First-principles data

| crystal | case | functional | remark | energy relative to AbBcA BcCaB stacking [meV per unit cell] | interlayer spacing between the facing atomic planes [Å] | electrostatic potential step (vacuum above minus below) [mV] |
|---|---|---|---|---|---|---|
| bilayer of α-In2Se3 (fourfold side down) in AbBcA AbBcA stacking | anion positions in capital letters, lowest atomic plane first | DFT-LDA | not checked against measurements; rough, as the gap is nearly or fully closed; a layer's own planes slip at some shifts, so it may keep its form only by symmetry | 101.08 | 3.729 | -1979.2 |